{"compound": "tetragonal Tl2Nb2F11", "space_group": "I4/mmm, no. 139", "method": "r²SCAN", "remark": "the magnetic order is undecided", "largest site-resolved magnetic moment [μ_B]": 0.22, "μ_0M [T]": 0.04, "abs(P(E_F)) [%]": 100, "magnetic energy difference ΔE = E_other − E_FM (lowest-energy other order) [meV per magnetic atom]": 1}
{"compound": "rhombohedral FeCo3Pt", "space_group": "R3m, no. 160", "method": "r²SCAN", "largest site-resolved magnetic moment [μ_B]": 3.12, "μ_0M [T]": 1.77, "abs(P(E_F)) [%]": 44, "magnetic energy difference ΔE = E_other − E_FM (lowest-energy other order) [meV per magnetic atom]": 122}
{"compound": "PtTl2", "space_group": "I4/mcm", "method": "r²SCAN", "atomic volume [Å^3/atom]": 24.1}
{"compound": "trigonal NaLuTe2", "space_group": "P-3m1, no. 164", "method": "r²SCAN+rVV10", "ρ_calc [g/cm3]": 6.23, "ΔE vs. competing phases [meV atom⁻¹]": 10, "energy of cohesion [eV atom⁻¹]": 4.16}
{"compound": "cubic PtAs2", "space_group": "Pa-3, no. 205", "method": "GGA-PBEsol", "magnetic moment per atom [μ_B/atom]": 0.00}
{"compound": "monoclinic MoS2", "space_group": "Cm, no. 8", "experiment": "MoS2 (molybdenite, P63/mmc): formation enthalpy -271.8 kJ/mol (298.15 K)", "method": "GGA-PBE", "E_f [eV atom⁻¹]": -0.78}
{"compound": "Heusler ScCu2Ga", "space_group": "Fm-3m", "method": "r²SCAN", "ρ_calc [g/cm3]": 6.95, "ΔE vs. competing phases [meV atom⁻¹]": 21, "DOS at E_F [per eV per atom]": 0.32}
{"compound": "rhombohedral NaMgF3", "space_group": "R-3c, no. 167", "method": "r²SCAN0", "calculated VBM–CBM gap [eV]": 10.57}
{"compound": "Ruddlesden-Popper Ba4Zr3S10", "space_group": "I4/mmm, no. 139", "method": "HSE", "calculated VBM–CBM gap [eV]": 1.19}
{"compound": "rhombohedral Li3EuBe2Ge2", "space_group": "R-3m, no. 166", "method": "r²SCAN+rVV10", "shear modulus μ [GPa]": 46.7, "Young modulus [GPa]": 105}
{"compound": "orthorhombic CrFeB", "space_group": "Ima2, no. 46", "method": "GGA-PBE", "magnetic moment per atom [μ_B/atom]": 0.00}
{"compound": "orthorhombic Rh2Si", "space_group": "Pnma, no. 62", "method": "GGA-PBE", "atomic volume [Å^3/atom]": 13.4}
{"compound": "tetragonal ordered HgBr0.5Cl0.5", "space_group": "I4mm, no. 107", "method": "G₀W₀@r²SCAN (with r²SCAN's spin-orbit coupling added)", "smallest direct bandgap in single-shot GW (G₀W₀) with spin–orbit effects [eV]": 4.28, "calculated E_g,dir − E_g (G0W0+SOC) [eV]": 0.68}
{"compound": "rhombohedral Li2Rh2Be15", "space_group": "R-3m, no. 166", "method": "GGA-PBE", "magnetic moment per atom [μ_B/atom]": 0.00}
{"compound": "cubic VCo", "space_group": "Pm-3m, no. 221", "method": "r²SCAN", "shear modulus μ [GPa]": 106, "Young modulus [GPa]": 271}
{"compound": "orthorhombic Cs2NiO3", "space_group": "Cmcm, no. 63", "method": "r²SCAN+U", "largest site-resolved magnetic moment [μ_B]": 1.86, "μ_0M [T]": 0.00}
{"compound": "cubic WF3", "space_group": "Fd-3m, no. 227", "method": "r²SCAN+U", "largest site-resolved magnetic moment [μ_B]": 1.52, "μ_0M [T]": 0.00, "magnetic energy difference ΔE = E_other − E_FM (lowest-energy other order) [meV per magnetic atom]": -20}
{"compound": "monoclinic Ba3Fe2O8", "space_group": "C2/m, no. 12", "method": "r²SCAN+U", "E_f [eV atom⁻¹]": -2.10}
{"compound": "cubic InBr", "space_group": "Fm-3m, no. 225", "method": "GGA-PBE", "magnetic moment per atom [μ_B/atom]": 0.00}
{"compound": "rhombohedral Li2V5F12", "space_group": "R-3, no. 148", "method": "r²SCAN+rVV10", "atomic volume [Å^3/atom]": 11.2}
{"compound": "hexagonal SrYb2F6", "space_group": "P-6, no. 174", "method": "r²SCAN+rVV10", "atomic volume [Å^3/atom]": 13.1}
{"compound": "Fr2KYCl6", "space_group": "I4/m", "method": "DD-r²SCANH with spin-orbit coupling", "excess of the smallest direct bandgap over the fundamental bandgap at the DD-r2SCANH level [eV]": 0.01}
{"compound": "L21 Ni2FeGa", "experiment": "Ni2FeGa (orthorhombic martensite): saturation moment per atom 0.792 μB (5 K)", "method": "r²SCAN", "largest site-resolved magnetic moment [μ_B]": 3.09, "μ_0M [T]": 0.94, "abs(P(E_F)) [%]": 61, "magnetic energy difference ΔE = E_other − E_FM (lowest-energy other order) [meV per magnetic atom]": 49}
{"compound": "Li8AlAs", "space_group": "P63mc", "method": "GGA-PBE", "magnetic moment per atom [μ_B/atom]": 0.00}